Calculated properties

## Y2Au3Ga4Al (P-4m2)
r²SCAN results
absorption cross section per unit volume of a small sphere in water from 400 to 700 nm: 15 μm²/μm³
absorption cross section per unit volume of a small sphere in water from 700 to 1350 nm: 6.4 μm²/μm³

## Mg3Au4Zn2 (C2/m)
r²SCAN results
absorption cross section per unit volume of a small sphere in water from 400 to 700 nm: 14 μm²/μm³
absorption cross section per unit volume of a small sphere in water from 700 to 1350 nm: 2.5 μm²/μm³

## La2Mg3Zn2 (C2/m)
r²SCAN results
absorption cross section per unit volume of a small sphere in water from 400 to 700 nm: 19 μm²/μm³
absorption cross section per unit volume of a small sphere in water from 700 to 1350 nm: 4.4 μm²/μm³

## LaY2S4 (Cmcm)
r²SCAN results
absorption cross section per unit volume of a small sphere in water from 400 to 700 nm: 3.9 μm²/μm³
absorption cross section per unit volume of a small sphere in water from 700 to 1350 nm: 16 μm²/μm³

## La2YAg6 (P6/mmm)
r²SCAN results
absorption cross section per unit volume of a small sphere in water from 400 to 700 nm: 34 μm²/μm³
absorption cross section per unit volume of a small sphere in water from 700 to 1350 nm: 3.9 μm²/μm³

## NiRh2Te2 (Ibam)
r²SCAN results
absorption cross section per unit volume of a small sphere in water from 400 to 700 nm: 15 μm²/μm³
absorption cross section per unit volume of a small sphere in water from 700 to 1350 nm: 4.1 μm²/μm³

## CaY2Ga2 (P4/mbm)
r²SCAN results
absorption cross section per unit volume of a small sphere in water from 400 to 700 nm: 28 μm²/μm³
absorption cross section per unit volume of a small sphere in water from 700 to 1350 nm: 5.3 μm²/μm³

## Zr4N (Pm-3m)
r²SCAN results
absorption cross section per unit volume of a small sphere in water from 400 to 700 nm: 14 μm²/μm³
absorption cross section per unit volume of a small sphere in water from 700 to 1350 nm: 5.2 μm²/μm³

## BaPdAu2 (R-3m)
r²SCAN results
absorption cross section per unit volume of a small sphere in water from 400 to 700 nm: 21 μm²/μm³
absorption cross section per unit volume of a small sphere in water from 700 to 1350 nm: 8.0 μm²/μm³

## LaRuB4 (Pbam)
r²SCAN results
absorption cross section per unit volume of a small sphere in water from 400 to 700 nm: 9.5 μm²/μm³
absorption cross section per unit volume of a small sphere in water from 700 to 1350 nm: 4.5 μm²/μm³

## NbPd2Pt9 (P4/mmm)
r²SCAN results
absorption cross section per unit volume of a small sphere in water from 400 to 700 nm: 12 μm²/μm³
absorption cross section per unit volume of a small sphere in water from 700 to 1350 nm: 2.5 μm²/μm³

## Ba2MgAg4Ge3 (P-4m2)
r²SCAN results
absorption cross section per unit volume of a small sphere in water from 400 to 700 nm: 24 μm²/μm³
absorption cross section per unit volume of a small sphere in water from 700 to 1350 nm: 6.9 μm²/μm³